DFT results

HSE06 on r2SCAN+rVV10 geometries predicts that a free-standing (001) film of 6 cation layers cut from monoclinic (P21/c) ZrO2 (with 4 H2O taken up on each face per 27 Å² cell) (remark: not checked against measurements; some molecules are loosely bound and turn easily; sensitive to the arrangement of H) has a magnitude of the vacuum-level offset between the two faces of 0.01 eV and a change in ionization potential relative to the bare film (from the bulk VBM, averaged over both surfaces) of -0.77 eV.
PBEsol on r2SCAN+rVV10 geometries predicts that a slab model of the monoclinic HfO2 (111) surface (P21/c, free-standing, 5 cation layers) (with 4 HF taken up on each face per 49 Å² cell) (remark: not checked against measurements; sensitive to the arrangement of H) has a magnitude of the vacuum-level offset between the two faces of 0.00 eV.